| compound | symmetry | system | lab value | functional | remark | result |
|---|---|---|---|---|---|---|
| CdSe (cadmium selenide) | R3m | - | CdSe (α, P63mc): band gap 1.74 eV (298 K) | B3LYP | - | computed min. direct gap 1.730 eV |
| KVSe2 | P63/mmc | on the lattice of KNbSe2 | - | MACE-MPA-0 (machine-learned potential) | - | bulk modulus B_0 45 GPa |
| Pd3Ir | Pm-3m | - | - | SOGGA | - | mean atomic volume 14 Å^3/atom |
| Ruddlesden–Popper Ti2Sr3O7 | - | (110) biaxial strain, ε = -1.5% | - | PET-OMat-S+D3(BJ) (machine-learned potential) | - | strain energy per atom 5.675 meV per atom; mean in-plane stress σ_∥ (positive = tensile) -4.809 GPa |
| CoPtSr2Si2 | P-4m2 | - | - | optB88-vdW | doubtful: it relaxed to a cell whose proportions differ from the given one's by over 8% | density of states N(E) averaged over approximately E_F ± 0.2 eV 0.657 states/eV per atom; arithmetic mean of the Voigt and Reuss shear moduli 28.09 GPa; aggregate Young's modulus Y (VRH) 66.45 GPa; second-order elastic constant C11 102.5 GPa; second-order elastic constant C12 24.05 GPa; second-order elastic constant C13 23.30 GPa |
| HgCd2BeMg2Te6 | Pm | - | - | PBE0 | - | computed band-gap energy 2.6 eV |
| OsV3Hf2 | R-3m | - | - | r2SCAN meta-GGA | - | formation energy -0.4 eV atom⁻¹ |
| Mg2C3 | Pnnm | at 6 GPa | - | DFT (PBEsol) | - | electron effective mass 0.45 m0 |
| Ga4InIrNd | P4/mmm | - | - | SevenNet-l3i5 (machine-learned potential) | - | mean atomic volume 20 Å^3/atom |
| C4H6N4O4 | R-3 | at 2 GPa | - | HSE06+D3(BJ) | - | computed min. direct gap 4.380 eV |
| Cd2SiO4 (cadmium orthosilicate) | I4/mmm | - | - | r2SCAN meta-GGA | - | formation energy -1.8 eV atom⁻¹ |
| HfZr7C4O | R3m | - | - | HSE06 hybrid DFT | - | computed band-gap energy 0.0 eV |
| Zn5MgSe2Te4 | P3m1 | uniaxial strain ∥ [1-100]: +2.25%, transverse dimensions constant | - | PET-OMat-S (machine-learned potential) | - | strain energy per atom 3.124 meV per atom; stress along the uniaxial loading direction (positive for tension) 1.524 GPa |
| Hf2Se | P63/mmc | - | - | r²SCAN+SOC | - | mean atomic volume 21 Å^3/atom |
| Sr4As2ClBr | P-1 | under 6 GPa pressure | - | r²SCAN0 | - | computed min. direct gap 1.630 eV |
| Co6N | P-31m | - | - | DFT (PBEsol) | - | crystal density 8.916 g/cm3; mean nearest-neighbour (NN) spacing 1.840 Å; cell length a 4.367 Å; cell parameter along the c axis 4.145 Å; first-shell ⟨d⟩ at the Co site 1.840 Å |